First-principles data

We ran PBEsol on the La_Ti defect in an a-HfO2/a-SiO2 stack between TiN(001) electrodes with 1.7 surplus O/nm² (0.6 Å from the outermost electrode plane at interface 1 (with a-HfO2), site bonded to 5 N and 1 O, 8.6×10¹³ cm⁻²) (remark: one site in one model) and found that its Bader charge of the La atom is 1.73 e.
When a top La atom (originally bonded to 9 F) carrying 2 NH2 (the surface has 2 F fewer) on (0001) surface of LaF3 (cell area 1.33 nm²) is calculated with r2SCAN+rVV10 (remark: a state may be metastable), the Bader charge of the La atom is 2.31 e, the total ligand charge from Bader analysis is -1.34 e, the outward shift of the La atom is 0.06 Å, the shortest lanthanum–surface bond length is 2.39 Å and the number of unbroken bonds between the La atom and the surface is 7.